Formula; Case; Method; Remark; Result
amorphous HfO2 with 6.7×10¹⁴ OH/cm²; "reaction O-H* + HfCp(NMe2)3 → O-Hf(C5H5)(NMe2)2* + HNMe2 (HfCp(NMe2)3 = (cyclopentadienyl)tris(dimethylamido)hafnium) at a full inhibitor layer of trimethoxy(propyl)silane (bound by Si(nPr)(OMe)3 + H* → SiC5H13O2* + CH4O; 2.5 per nm²), less one molecule per cell,, 1.19 nm² cell, gas at 10 Pa"; transition-state theory on optB88-vdW//r²SCAN+rVV10; "not checked against measurements; one patch of a glass that a learned potential made; with estimated vibrations"; "Arrhenius activation energy of the reaction from the adsorbed state at 250 °C 1.50 eV; log k (base 10, k in s⁻¹) for the surface reaction from the adsorbed state at 250 °C -4.5; base-10 logarithm of the reverse rate coefficient in s⁻¹ at 250 °C 8.9; log10 of the reactive sticking coefficient at 250 °C -11.9"
hydroxylated m-ZrO2(-111) with 4.5 × 10¹⁴ bridging OH/cm²; "reaction O-H* + Ru(tmm)(CO)3 → O-Ru(CO)3(tmm·H)* (Ru(tmm)(CO)3 = tricarbonyl(trimethylenemethane)ruthenium) at a full inhibitor layer of acetylacetone (enol) (bound by Hacac + OH* → C5H7O2* + H2O; 3.0 per nm²), less one molecule per cell,, 1.33 nm² cell, gas at 10 Pa"; transition-state theory on optB88-vdW//r²SCAN+rVV10; "not checked against measurements; the reference layer relaxed to a lower form; with estimated vibrations"; "Arrhenius activation energy of the reaction from the adsorbed state at 250 °C 1.46 eV; log k (base 10, k in s⁻¹) for the surface reaction from the adsorbed state at 250 °C -0.9; base-10 logarithm of the reverse rate coefficient in s⁻¹ at 250 °C 5.7; log10 of the site-normalised forward rate (s⁻¹) at 250 °C, reverse step neglected -8.0"